DFT results

LuNi2O4 (space group Fd-3m) was studied in r²SCAN+U, where its unscreened plasma frequency equals 1.65 eV, its vF,rms equals 1.48 ×10⁵ m/s, its resistivity–mean free path product (ρλ) equals 30.4 ×10⁻¹⁶ Ω m² and its degree of spin polarization of the current equals 100 %.
Mg2RhAg (space group P4/mmm) was studied in DFT (r2SCAN), where its elastic modulus c11 equals 175 GPa, its elastic modulus c12 equals 41.8 GPa, its elastic modulus c13 equals 77.4 GPa, its elastic modulus c33 equals 144 GPa, its elastic modulus c44 equals 66.4 GPa and its elastic modulus c66 equals 2.7 GPa.